First-principles data

According to DFT-LDA, a neutral Zn vacancy (VZn) in Zn2Ag2Ca3P4 (P-3m1, No. 164) (relative to the pure elements, supercell of 33 atoms) (remark: doubtful: it includes the strain energy of another functional's geometry) has an E_f of 1.63 eV.

At the PET-OMat-S (machine-learned potential) level, a Ni-on-Pd substitution (NiPd) (4-fold site) in RhPd3Y2Ge4 (C222, No. 21) (1/9 substitution) shows a substitution energy of 0.41 eV.